Computed values

[HSE06@PBE] rutile HfO2(001) surface, 4.8 Å slab: electron affinity (EA) = 1.9 eV; vs lab value: HfO2 (phase not stated): electron affinity = 2.5 eV
[HSE06] Cu2SiS2Se(010) surface (space group #44), 22.0 Å slab: electron affinity (EA) = 3.9 eV
[r²SCAN+D3(BJ)] Li6NCl3(11-20) surface (space group #164), 7.2 Å slab: electron affinity (EA) = 1.5 eV
[r²SCAN+D3(BJ)] SbTeBr (space group #156), free-standing 2D crystal, 2-layer (remark: doubtful): electron affinity (EA) = 5.7 eV